Calculated properties

At the HSE06 hybrid DFT level, CsAlP2Se3S4 in C2 shows a calculated bandgap of 2.95 eV.